Simulation summary

Calculations on a theta-copper dialuminide(1 0 1) slab (#140) with r²SCAN yield a surface energy of 1.22 J/m². With r2SCANh, we obtain for HgBe15Se8S8 (Fmm2) a formation energy of -1.02 eV per atom. With r2SCAN+rVV10, we obtain for MnHfBr6 (#146) a magnetic moment of 0.00 μB per atom. Calculations on TiWSi (#62) with r2SCAN, from the Fermi surface yield a mean plasma frequency of 3.26 eV. Calculations on BaSr2Y2Cu2PtO10 (#8) with r2SCAN+rVV10 yield a formation energy of -2.48 eV per atom. With HSE06, we obtain for La17TmSc6O36 (P1) (remark: 4f moments left out) a magnetic moment of 0.00 μB per atom. Calculations on Ba24Sr7LaO32 (#160) with r2SCAN0 yield a formation energy of -2.77 eV per atom. Calculations on K2AuSb (Cmcm) with r2SCAN+rVV10 yield a volume of 32.9 Å³ per atom. With r²SCAN, we obtain for cubic lanthanum titanium trioxide a shear modulus of 71 GPa and a Young's modulus of 191 GPa. With r²SCAN, we obtain for a SrAg9Ga2(1 1 0) slab (#141) a work function of 3.72 eV. With r²SCAN, we obtain for a neutral O vacancy defect in AgPdO2 (#10) a change of the net moment by a vacancy of 0.00 μB. Calculations on a ScNbN2(10-10) slab (#194) with r²SCAN yield a work function of 3.19 eV.